Simulation summary

C2ScV in R-3m, (10-14) surface
functional: the study of adsorption in HSE06+D4 (starting from r²SCAN's structures)
O* adsorption energy ΔE_ads (hybrid DFT, HSE06+D4): -0.70 eV